Calculated properties

Crystal & Symmetry & Case & Theory & Displacement d_max of the most displaced host atom [angstrom] \\
\hline
tetragonal Si2CGe & P-4m2 & neutral fluorine in an interstitial position, supercell of 32 atoms & DFT (PBEsol) & 0.087 \\
rhombohedral Ni3CoMoSi7 & R3m & neutral interstitial cobalt, supercell of 36 atoms & DFT (r2SCAN) & 2.395 \\